PBE run on ZrTi3O8 [P1], +0.5% biaxial strain in the (001) plane finished: energy relative to the unstrained cell = 0.321 meV/atom, mean in-plane stress, positive in tension = 1.015 GPa
PW91 run on Li2TaAsO6 [R3], +2.4% biaxial strain in the (0001) plane (remark: doubtful: it includes the strain energy of another functional's geometry) finished: energy relative to the unstrained cell = 7.773 meV/atom
MACE-MPA-0 (machine-learned potential) run on LaFe4P12 [Im-3], +1.5% biaxial strain in the (001) plane finished: energy relative to the unstrained cell = 7.527 meV/atom, mean in-plane stress, positive in tension = 5.525 GPa
Stillinger-Weber (force field) run on zinc-blende CdS [F-43m], +3% biaxial strain in the (001) plane finished: energy relative to the unstrained cell = 15.65 meV/atom, mean in-plane stress, positive in tension = 3.231 GPa
PET-OMAD-S (machine-learned potential) run on Ta3WC4 [C2/m], -3% biaxial strain in the (001) plane finished: energy relative to the unstrained cell = 37.21 meV/atom, mean in-plane stress, positive in tension = -19.26 GPa
PET-OMat-S (machine-learned potential) run on rhombohedral indium gallium phosphide InGa3P4 [R3m, No. 160], uniaxial [1-100] strain of -1.2% finished: energy relative to the unstrained cell = 1.071 meV/atom, uniaxial stress, positive in tension = -1.297 GPa
SevenNet-l3i5+D3(BJ) (machine-learned potential) run on orthorhombic Hf2SnGeO8 [Immm, No. 71], uniaxial [100] strain of +1.2% finished: energy relative to the unstrained cell = 1.680 meV/atom, uniaxial stress, positive in tension = 3.791 GPa
Tersoff (force field) run on tetragonal Ge3Si [P-4m2, No. 115], biaxially strained by -3% in the (100) plane finished: energy relative to the unstrained cell = 24.19 meV/atom, mean in-plane stress, positive in tension = -6.155 GPa
PBE run on tetragonal barium zirconium titanium oxide Ba2ZrTiO6 [P4/mmm, No. 123], uniaxial [110] strain of +1.2% finished: energy relative to the unstrained cell = 1.448 meV/atom, uniaxial stress, positive in tension = 2.836 GPa
PBEsol run on orthorhombic hafnium tin oxide HfSnO4 [Cmmm, No. 65], biaxially strained by +1% in the (001) plane finished: energy relative to the unstrained cell = 2.450 meV/atom, mean in-plane stress, positive in tension = 3.359 GPa
PBEsol run on FeSi-type cobalt monosilicide, biaxially strained by +1.6% in the (111) plane finished: energy relative to the unstrained cell = 7.314 meV/atom, mean in-plane stress, positive in tension = 6.907 GPa
MACE-MPA-0 (machine-learned potential) run on orthorhombic MgCoGeO4 [Imma, No. 74], biaxially strained by +0.5% in the (010) plane finished: energy relative to the unstrained cell = 0.455 meV/atom, mean in-plane stress, positive in tension = 1.364 GPa
CHGNet 0.3.0 (machine-learned potential) run on rhombohedral Y-Fe compound YFe3 [R-3m, No. 166], uniaxial [0001] strain of +0.75% finished: energy relative to the unstrained cell = 0.256 meV/atom, uniaxial stress, positive in tension = 0.735 GPa
PET-OMAD-S (machine-learned potential) run on trigonal Cd4Se3Te [P3m1, No. 156], biaxially strained by +2.4% in the (0001) plane finished: energy relative to the unstrained cell = 8.039 meV/atom, mean in-plane stress, positive in tension = 1.755 GPa
PBE run on monoclinic copper cobalt aluminum oxide CuCo2AlO4 [C2/m, No. 12], biaxially strained by +2% in the (001) plane (remark: doubtful) finished: energy relative to the unstrained cell = 8.135 meV/atom
PET-OMAD-S (machine-learned potential) run on GeSb2SeTe3, sheet, under an in-plane biaxial strain of +2% finished: energy relative to the unstrained cell = 4.369 meV/atom, mean in-plane stress, positive in tension = 1.468 N/m
PET-OMat-S (machine-learned potential) run on monoclinic GeSi2O6 [C2, No. 5], uniaxial [100] strain of +1.2% finished: energy relative to the unstrained cell = 0.437 meV/atom, uniaxial stress, positive in tension = 0.845 GPa
PBE+D3(BJ) run on CdZnSe2 [R3m], +1% biaxial strain in the (0001) plane finished: energy relative to the unstrained cell = 1.370 meV/atom, mean in-plane stress, positive in tension = 0.931 GPa
LDA run on monoclinic tin silicide SnSi5 [C2/m, No. 12], biaxially strained by -1.5% in the (100) plane finished: energy relative to the unstrained cell = 5.287 meV/atom, mean in-plane stress, positive in tension = -2.538 GPa
PET-OMat-S (machine-learned potential) run on GeSiN2O [Cm], +3% biaxial strain in the (001) plane finished: energy relative to the unstrained cell = 20.04 meV/atom, mean in-plane stress, positive in tension = 8.091 GPa
SevenNet-l3i5 (machine-learned potential) run on NbW6MoPt4 [Pm], +2% biaxial strain in the (010) plane finished: energy relative to the unstrained cell = 13.10 meV/atom, mean in-plane stress, positive in tension = 6.238 GPa
PET-OMat-S (machine-learned potential) run on cubic Mo-Ru-Ni compound Mo6RuNi [Pm-3, No. 200], uniaxial [001] strain of -1.5% finished: energy relative to the unstrained cell = 3.218 meV/atom, uniaxial stress, positive in tension = -4.961 GPa
PET-OMat-S (machine-learned potential) run on orthorhombic Si3Ge5 [Pmm2, No. 25], +1.5% biaxial (100) strain at constant perpendicular cell length finished: energy relative to the unstrained cell = 5.082 meV/atom, mean in-plane stress, positive in tension = 2.369 GPa
PBEsol run on hexagonal Ge3Si3N8 [P-6, No. 174], biaxially strained by +1.6% in the (0001) plane finished: energy relative to the unstrained cell = 8.239 meV/atom, mean in-plane stress, positive in tension = 7.308 GPa
rSCAN run on 4H-germanium, biaxially strained by -4.5% in the (0001) plane finished: energy relative to the unstrained cell = 60.20 meV/atom, mean in-plane stress, positive in tension = -10.11 GPa
PET-OMat-S (machine-learned potential) run on rhombohedral BaCo2AsPO8 [R3, No. 146], biaxially strained by -2% in the (0001) plane finished: energy relative to the unstrained cell = 6.379 meV/atom, mean in-plane stress, positive in tension = -3.953 GPa
PBEsol run on AgNa4Cl5 [Immm], -3% biaxial strain in the (001) plane finished: energy relative to the unstrained cell = 7.161 meV/atom, mean in-plane stress, positive in tension = -1.673 GPa
CHGNet 0.3.0 (machine-learned potential) run on orthorhombic manganese cobalt boride MnCoB4 [Pmm2, No. 25], biaxially strained by -1.2% in the (001) plane finished: energy relative to the unstrained cell = 2.988 meV/atom, mean in-plane stress, positive in tension = -4.733 GPa
PBEsol run on antiperovskite Ca3SnO, biaxially strained by +1.5% in the (001) plane finished: energy relative to the unstrained cell = 3.835 meV/atom, mean in-plane stress, positive in tension = 1.879 GPa
PBE+D2 run on hexagonal MoSeTe [P63mc, No. 186], biaxially strained by -1% in the (0001) plane finished: energy relative to the unstrained cell = 2.760 meV/atom, mean in-plane stress, positive in tension = -1.967 GPa
PBE+D3(BJ) run on trigonal Sn4S5Se3 [P3m1, No. 156], biaxially strained by -1.5% in the (0001) plane finished: energy relative to the unstrained cell = 5.041 meV/atom, mean in-plane stress, positive in tension = -2.205 GPa
PBE run on Pb2ZrTiO6 [Pmm2], +2% biaxial strain in the (010) plane, other dimensions held finished: energy relative to the unstrained cell = 5.511 meV/atom, mean in-plane stress, positive in tension = 3.174 GPa